{"compound": "hydroxylated α-cristobalite SiO2(101) (single silanols, 4.9 OH/nm²)", "system": "C atom (in C6H19N3Sb; bonded to 3 H and N; C-N 1.48 Å; one of 2 alike) of reacted Sb(NMe2)3 (turned into C6H19N3Sb (with H from the slab, on O)), θ = 0.61 nm⁻²", "method": "PBEsol ΔSCF on r2SCAN+rVV10 geometries", "remark": "its lab check passed, but had no case like this; other products may be lower; less sure, as electrons probably drifted into a level that the hole pulls down", "core-level C 1s binding energy (from the vacuum level of the adsorbate-free surface, calibrated to one measured line) [eV]": 291.76}